{"compound": "bare Ru(0001) surface", "system": "reaction HfCl4 → HfCl3* + Cl* at a full inhibitor layer of p-toluidine (bound by toluidine → C7H8N* + ½ H2; 1.9 per nm²), 1.57 nm² supercell", "method": "r2SCAN+rVV10", "remark": "an unconfirmed saddle; the inhibitors move aside, over an unknown barrier", "Bader charge of the reacting Ru atom at the transition state [e]": -0.15, "Bader charge of the reacting Hf atom at the transition state [e]": 2.17, "Bader charge of the reacting Cl atom at the transition state [e]": -0.52}